Computed values

1. Cl6 Pu1 Rb1 Sc1 (P$\bar{3}$1c, trigonal): r2SCAN+rVV10 volume per atom 32 Å³/atom
2. Ba5 Bi2 O1 Te1 (P4/mmm, tetragonal): r2SCAN+rVV10 energy offset between the first and second valence bands 0.00 eV
3. Mn1 Rh1 Si1 Ti1 (F$\bar{4}$3m, cubic): r2SCAN Ti 3d orbital occupancy per atom 2.9, centroid of the occupied Ti 3d PDOS (E$_{VBM}$ = 0) -2.73 eV, Mn 3d orbital occupancy per atom 6.2, centroid of the occupied Mn 3d PDOS (E$_{VBM}$ = 0) -1.39 eV, Rh 4d orbital occupancy per atom 8.3, centroid of the occupied Rh 4d PDOS (E$_{VBM}$ = 0) -4.00 eV
4. HfPt5Ge (P4/mmm): r2SCAN DOS at E$_F$ with SOC 0.11 per eV per atom
5. Ac1 Mg1 O6 Pu1 (P312, trigonal): r2SCAN shifted to the HSE06 gap direct absorption onset at α = 1 μm⁻¹ 3.01 eV, calculated absorption edge offset above E$_g$ 0.07 eV, direct absorption onset at α = 10 μm⁻¹ 3.42 eV, linear absorption coefficient (direct transitions, 589 nm) 0.00 per μm, ideal solar cell efficiency η (thickness L = 0.5 μm, direct absorption) 4.4 %
6. Ni3 Sc2 Si5 (Ibam, orthorhombic): r2SCAN average Bader charge of Sc 1.59 e, average Bader charge of Ni -1.00 e, average Bader charge of Si -0.03 e
7. La1 Sc3 Zn2 (P4/mmm, tetragonal): r2SCAN bulk elastic modulus 57 GPa
8. Mg6NiFeO8 (Pmmm): r2SCAN+U energy above hull (E$_{hull}$) 18 meV atom⁻¹, density 4.29 g/cm³